Simulation summary

| compound | symmetry | system | theory | DOS near E<sub>F</sub> (about ±0.4 eV) [states/eV per atom] | spin polarisation of the electronic states near the Fermi level [%] | highest spin moment of any atom [Bohr magnetons] |
|---|---|---|---|---|---|---|
| LaCuV<sub>2</sub>O<sub>7</sub>Cl | P4/mmm | on the lattice of LaCuTa2O7Cl | DFT-PBEsol | 0.386 | -22.86 | 0.477 |